Simulation summary

* Rb2BiInBr6 (P-1): r²SCAN+rVV10 E_form -1.28 eV atom⁻¹